Computed values

compound & theory & result \\
\hline
V$_3$B$_2$(100)/SrO(100) & r²SCAN+rVV10 & shortest interatomic distance across the interface 1.84 angstrom; interface dipole potential step ΔV 2.83 eV \\
P4/mmm TaRu(101) on P2/c ZnWO4(010) & r²SCAN+rVV10 & shortest interatomic distance across the interface 2.03 angstrom; interface dipole potential step ΔV 0.571 eV \\
Ti$_3$O(10-10)/BaTe(100) & r²SCAN+rVV10 & shortest interatomic distance across the interface 2.68 angstrom; interface dipole potential step ΔV 0.501 eV \\
NaHF$_2$(01-12)/Si(111) & r²SCAN+rVV10 & shortest interatomic distance across the interface 1.49 angstrom \\